At the r²SCAN level, In4Pd2LaNa in Amm2 shows a mean net atomic charge of Na from Bader analysis of 0.80 e, a mean net atomic charge of La from Bader analysis of 1.44 e, a mean net atomic charge of Pd from Bader analysis of -1.05 e and a mean net atomic charge of In from Bader analysis of -0.04 e. According to r²SCAN, SnPtNb6 in Pm-3 has a mean net atomic charge of Nb from Bader analysis of 0.50 e, a mean net atomic charge of Pt from Bader analysis of -2.00 e and a mean net atomic charge of Sn from Bader analysis of -1.02 e. According to r²SCAN, Sn8In6S19 in P1 has a mean net atomic charge of In from Bader analysis of 1.43 e, a mean net atomic charge of Sn from Bader analysis of 1.25 e and a mean net atomic charge of S from Bader analysis of -0.98 e. According to r2SCAN+rVV10, C8H8N8O7 in P-1 has a mean net atomic charge of C from Bader analysis of 0.51 e, a mean net atomic charge of H from Bader analysis of 0.28 e, a mean net atomic charge of O from Bader analysis of -0.61 e and a mean net atomic charge of N from Bader analysis of -0.27 e. At the r²SCAN level, ReRb2F7 in C2/c shows a mean net atomic charge of Rb from Bader analysis of 0.93 e, a mean net atomic charge of Re from Bader analysis of 2.90 e and a mean net atomic charge of F from Bader analysis of -0.68 e. According to r2SCAN+rVV10, C10H10Cl2N2Pd in C2/c has a mean net atomic charge of N from Bader analysis of -1.28 e, a mean net atomic charge of H from Bader analysis of 0.10 e, a mean net atomic charge of Pd from Bader analysis of 0.75 e, a mean net atomic charge of C from Bader analysis of 0.19 e and a mean net atomic charge of Cl from Bader analysis of -0.57 e. According to r²SCAN, Pt3Ta in P21/m has a mean net atomic charge of Ta from Bader analysis of 1.84 e and a mean net atomic charge of Pt from Bader analysis of -0.61 e. At the r²SCAN level, Ga2BaSi2O8 in C2/c shows a mean net atomic charge of Ba from Bader analysis of 1.70 e, a mean net atomic charge of Ga from Bader analysis of 2.01 e, a mean net atomic charge of Si from Bader analysis of 3.32 e and a mean net atomic charge of O from Bader analysis of -1.55 e. At the r²SCAN level, In3Ni2Mg8 in Cmmm shows a mean net atomic charge of Mg from Bader analysis of 1.41 e, a mean net atomic charge of Ni from Bader analysis of -3.24 e and a mean net atomic charge of In from Bader analysis of -1.59 e. According to r²SCAN, Pt2ZrSr in P4/mmm has a mean net atomic charge of Sr from Bader analysis of 1.32 e, a mean net atomic charge of Zr from Bader analysis of 1.84 e and a mean net atomic charge of Pt from Bader analysis of -1.58 e. At the r2SCAN+rVV10 level, IrLa3Br3 in I4132 shows a mean net atomic charge of La from Bader analysis of 1.54 e, a mean net atomic charge of Ir from Bader analysis of -2.27 e and a mean net atomic charge of Br from Bader analysis of -0.78 e. At the r²SCAN level, Rh4SrSi4 in P42/nmc shows a mean net atomic charge of Sr from Bader analysis of 1.41 e, a mean net atomic charge of Rh from Bader analysis of -0.89 e and a mean net atomic charge of Si from Bader analysis of 0.54 e. At the r²SCAN level, NbZr2HfO in P4/mmm shows a mean net atomic charge of Hf from Bader analysis of 0.76 e, a mean net atomic charge of Zr from Bader analysis of 0.95 e, a mean net atomic charge of Nb from Bader analysis of -1.11 e and a mean net atomic charge of O from Bader analysis of -1.56 e. At the r²SCAN level, In12ZnMg7 in P-1 shows a mean net atomic charge of Mg from Bader analysis of 1.44 e, a mean net atomic charge of Zn from Bader analysis of -2.46 e and a mean net atomic charge of In from Bader analysis of -0.64 e. At the r²SCAN level, Ga4Nb3Zr2 in P21/c shows a mean net atomic charge of Zr from Bader analysis of 1.40 e, a mean net atomic charge of Nb from Bader analysis of 0.64 e and a mean net atomic charge of Ga from Bader analysis of -1.18 e. At the r2SCAN+rVV10 level, HfAg2RbBr8 in P-1 shows a mean net atomic charge of Rb from Bader analysis of 0.87 e, a mean net atomic charge of Ag from Bader analysis of 0.58 e, a mean net atomic charge of Hf from Bader analysis of 2.33 e and a mean net atomic charge of Br from Bader analysis of -0.54 e.